Computed values

In3P2As (space group P-4m2), P-4m2 order with 22% unlike pairs by r²SCAN => ΔE relative to the P-4m2 ordered structure (44% unlike pairs) -0.486 meV/atom